{"formula": "reduced-density amorphous InGaZnO4 (ρ = 4.75 g cm⁻³)", "case": "O atom (bonded to 2 In and 1 Ga; 3.94 Å from the defect) at interstitial H (charge -1; as a hydroxyl; nearest metals Zn at 2.3 Å, In at 2.6 Å, In at 2.7 Å, In at 2.8 Å and Ga at 2.9 Å)", "xc": "r2SCAN", "remark": "not checked against measurements; a learned potential made the glass; metals trap two of the electrons, and in HSE06 such forms are almost never as stable as charge +1; includes a lasting rearrangement of the glass; without the cell's charged background, about 0.2 eV higher per unit of positive charge; with the core hole its sign may differ", "O 1s XPS binding energy shift (initial-state approximation) referenced to the mean of all O sites in the defect-free film [eV]": -0.12, "O 1s binding energy shift without final-state effects, relative to the same atom in the absence of the defect [eV]": 0.13}